Simulation summary

DFT-PBEsol predicts that Mn diffusion within the Σ5 symmetric tilt grain boundary with (210) boundary plane and [001] tilt axis in fcc Cu (remark: the same calculation in r2SCAN missed its lab check) has a migration barrier of the Mn_Cu–V_Cu complex in the [001] direction of 0.81 eV, a migration barrier of the Mn_Cu–V_Cu complex in the [1-20] direction of 0.85 eV, a migration energy of the Mn interstitial or interstitialcy along [001] of 0.98 eV and a migration energy of the Mn interstitial or interstitialcy along [1-20] of 1.21 eV.
DFT-r2SCAN gives migration of manganese in the plane of the coincidence interface between Cu(111) and the N-terminated (111) face of TiN (surface cell ratio 4:3, misorientation 30°, ε1 = -2.4% and ε2 = -2.4% in TiN) (remark: this method missed its lab check; an idealized interface) a migration barrier of the Mn_Cu–V_Cu complex in the [-101] direction of 0.84 eV and a migration barrier of the Mn_Cu–V_Cu complex in the [1-21] direction of 0.84 eV.
DFT-r2SCAN predicts that Mn diffusion along the coincidence interface of Cu(111) with β-Si3N4(0001) (surface cell ratio 9:1, misorientation 0°, ε1 = -0.3% and ε2 = -0.3% in Si3N4) (remark: this method missed its lab check; an idealized interface) has a migration barrier of the Mn_Cu–V_Cu complex in the [-101] direction of 1.00 eV, a migration barrier of the Mn_Cu–V_Cu complex in the [1-21] direction of 1.00 eV, a migration energy of the Mn interstitial or interstitialcy along [-101] of 1.89 eV and a migration energy of the Mn interstitial or interstitialcy along [1-21] of 1.89 eV.
RPBE predicts that Mn diffusion along the coincidence interface of Cu(111) with Si-terminated 3C-SiC(111) (surface cell ratio 13:9, misorientation 13.9°, ε1 = -1.4% and ε2 = -1.4% in SiC) (remark: the same calculation in r2SCAN missed its lab check; an idealized interface) has a migration barrier of the Mn_Cu–V_Cu complex in the [-101] direction of 0.78 eV and a migration barrier of the Mn_Cu–V_Cu complex in the [1-21] direction of 0.78 eV.